According to DFT (r2SCAN), an interstitial carbon atom (C_i) in monoclinic ZrO2 (net spin 1 μB at charge -1 and 0 μB at charge -2, in a metastable form at charge -1) (remark: one charge is never the lowest (negative U); the host also self-traps holes; such barriers missed their lab check, and real ones can be far lower) has a Marcus-theory energy barrier to hole capture, initial charge -2 of 0.56 eV.
According to HISS, the copper–boron complex (Cu_i–B_Si) in alpha-quartz SiO2 (space group P3221) (net spin 1 μB at charge +1 and 0 μB at charge 0) (remark: such barriers missed their lab check, and real ones can be far lower) has a Marcus-theory energy barrier to hole capture, initial charge 0 of 0.76 eV.